Within ωB97M-V//ωB97X-D3(BJ), the gas-phase proton-transfer reaction GeCl4 + CH3CH2OH → GeCl3OCH2CH3 + HCl is found to have a quantum tunnelling correction factor at 100 °C from the Eckart model for the highest transition state of 1.1, a quantum tunnelling correction factor at 200 °C from the Eckart model for the highest transition state of 1.1, a quantum tunnelling correction factor at 300 °C from the Eckart model for the highest transition state of 1 and a quantum tunnelling correction factor at 400 °C from the Eckart model for the highest transition state of 1.